First-principles data

C54 TiSi₂ with Mn substituted on Ti sites at the (113) twin boundary (on the Ti site 3.5 Å from the boundary plane, 1 solute atom per 0.72 nm², a < b < c setting) was studied in r²SCAN (remark: not checked against measurements), where its segregation energy from a substitutional site in bulk TiSi2 (negative if bound) equals -0.11 eV. Within LC-ωPBE-D3(BJ)/SMD//B3LYP-D4, aqueous Si-O scission with H₃PO₄ as the etching species (Si(OSiH₃)F₂-OSiH₃ cluster for SiO₂) (explicit solvation by 4 further H2O, 1 mol dm⁻³ etchant, by an associative mechanism) (remark: this method missed its lab check) is found to have a Gibbs energy barrier at 25 °C (largest rise from the reactants or any minimum reached first) of 55.5 kJ/mol and a log10 of the Eyring rate per bond in s⁻¹ (25 °C, 1 mol/L of etchant) of 3.1. The etch step (*Ge)2(*GeH)GeI + I(g) → (*Ge)2GeI2 + *GeH• (I• breaking the Ge-Ge dimer bond) on (2×1)-reconstructed Ge(100) carrying one H on every dimer atom (surface unit cell of 1.28 nm²) was studied in r2SCAN+rVV10 (remark: the radical is already chemically bound; without the halogen atom's spin-orbit coupling), where its zero-point correction to the adsorption energy before reaction equals 0 eV. Within PBEsol on r2SCAN geometries, the recoil ejection of Zn from the surface of amorphous InGaZnO₄ with surface OH, after rearrangement (1.16 nm² slab at 0 K, Zn launched along the outward normal from 1.66 Å below the top atom, 4 bonds to substrate O) (remark: not checked against measurements; a learned potential made the glass) is found to have a frozen-atom removal energy (to take neutral Zn far away with every atom frozen) of 8.04 eV. Within r²SCAN, the Be_B–V_B pair in cubic AsB (lowest-energy structure taken separately for each charge) (remark: the spin is unsure; not checked against measurements) is found to have a lowest principal value of the elastic dipole (positive if it expands the crystal) (charge -1, Fermi level at the valence band top) of -10.5 eV, a middle principal value of the elastic dipole (positive if it expands the crystal) (charge -1, Fermi level at the valence band top) of 4.1 eV and a highest principal value of the elastic dipole (positive if it expands the crystal) (charge -1, Fermi level at the valence band top) of 13.8 eV. Within r2SCAN+rVV10//rev-vdW-DF2, CH₃C on Rh(100) (1.16 nm² surface supercell) (remark: the surface itself rearranges; a forced packing, past saturation) is found to have a mean formation energy per adsorbate (13.8 per nm², against CH4(g) and H2(g)) of 2.99 eV. Within r2SCAN molecular dynamics, one impact of a neutral 15 eV Ar atom on β-phase Si₃N₄(0001), clean and reconstructed (θin = 0°, aimed 0.1 Å from the topmost atom, here N, along a line 0.10 Å from N in the top level and 1.47 Å from Si 0.6 Å below the top level, surface at 0 K, depth below the host's top atom, negative if above) (remark: one trajectory, not a mean) is found to have a gain in potential energy (at 1.3 fs) of 0.00 eV, a gain in potential energy (at 8.9 fs) of 0.21 eV, a gain in potential energy (at 16.8 fs) of 1.83 eV, a gain in potential energy (at 25.9 fs) of 5.98 eV, a gain in potential energy (at 50.4 fs) of 10.56 eV and a gain in potential energy (at 92.4 fs) of 8.17 eV. Within HSE06 on r2SCAN geometries, an In atom (bonded to 6 O; 3.70 Å from the defect) at interstitial H (charge +1; as a hydroxyl; nearest metals In at 2.6 Å, In at 2.7 Å, In at 2.7 Å, In at 2.9 Å and In at 2.9 Å) in In₂O₃ in the amorphous state (remark: such values missed their lab check, which had only other elements; a learned potential made the glass; the sign means little, as η is near 1) is found to have a quadrupole coupling C_Q of ¹¹⁵In of 128 MHz.